DFT results

Task: estimate the PBE0@PBE result for Cs2ClBr [P4mm] (-1.5% biaxial strain in the (001) plane).
Answer: computed smallest direct gap 6.389 eV

Q: What does PET-OMat-S (machine-learned potential) give for WGeSi [I4mm, No. 107]?
A: The volume is 14.5 Å³ per atom.

Task: estimate the r²SCAN+D3(BJ) result for NbMo2WSe8 [Pmm2] (-0.75% biaxial strain in the (010) plane).
Answer: volume 20.5 Å³ per atom

Task: estimate the EAM (force field) result for TiW4 [C2/m].
Answer: shear modulus (Hill average) 124.3 GPa, Young's modulus (Hill average) 318.1 GPa, Poisson's ratio (Hill average) 0.280, longitudinal speed of sound in a polycrystal 5.037 km/s, transverse speed of sound in a polycrystal 2.786 km/s and elastic Debye temperature 364.9 K

Q: What does DFT-PBEsol give for the cadmium mercury zinc selenide CdHg4ZnSe6 [Cm, No. 8] (remark: without LO-TO splitting)?
A: The top optical phonon is 198 cm⁻¹.

Q: What does GW (G0W0@PBE) give for AlBN2 [R3m, No. 160]?
A: The computed smallest direct gap is 5.570 eV.

Task: estimate the DFT-PBEsol result for the scandium indium nitride Sc4InN5 [R-3m, No. 166] (under biaxial strain of +1.5% in the (0001) plane, other dimensions fixed).
Answer: mean distance to the nearest neighbour 2.267 Å, shortest distance from N to its first shell of neighbours 2.245 Å and longest distance from N to its first shell of neighbours 2.324 Å

Task: estimate the PBE0 result for SnCdMg3SiO8 [R3m, No. 160].
Answer: computed band gap 4.34 eV